Calculated properties

With DFT-PBEsol, we obtain for Ni5Co2Fe5 (space group #12) a formation enthalpy of -0.01 eV per atom. Calculations on CuAgSc4 (space group #123) with hybrid DFT (HSE06) (remark: doubtful: it includes the strain energy of another functional's geometry) yield a formation enthalpy of -0.16 eV per atom. Calculations on TaCs2Cl6 (space group #164) with MS1 yield a formation enthalpy of -1.70 eV per atom. When TaCs2Cl6 (Fm-3m) is measured, the formation enthalpy is -1711 kJ/mol (single crystal, 298 K). Calculations on Nb2TaSe6H3 (space group #8) with DFT (LDA) yield a formation enthalpy of -0.84 eV per atom. Calculations on PtZr2Si2Ge (space group #31) with r²SCAN+SOC (remark: doubtful: it includes the strain energy of another functional's geometry) yield a formation enthalpy of -0.83 eV per atom. With PBEsol+D3, we obtain for HgAu2GeS4 (space group #31) (remark: doubtful: it includes the strain energy of another functional's geometry) a formation enthalpy of -0.14 eV per atom. With r²SCAN+D3(BJ)-ATM, we obtain for Sc2Sr2BaO6 (space group #139) a formation enthalpy of -3.38 eV per atom. With SG4, we obtain for a two-dimensional structure of SnInTe (space group #166) (1L) (remark: doubtful: it includes the strain energy of another functional's geometry) a formation enthalpy of -0.13 eV per atom. Calculations on a two-dimensional structure of TiHfS2Se2 (space group #6) (1L) with DFT (r2SCAN) (remark: doubtful: it includes the strain energy of another functional's geometry) yield a formation enthalpy of -1.52 eV per atom. Calculations on PdPt2Ni2Ru (space group #119) with PET-OMat-S (machine-learned potential) yield a formation enthalpy of -0.01 eV per atom. With DFT (r2SCAN), we obtain for AgSn4Se5 (space group I4/m) a formation enthalpy of -0.37 eV per atom. With DFT (r2SCAN), we obtain for Ag4C4N4TeS3 (space group #6) a formation enthalpy of 0.22 eV per atom.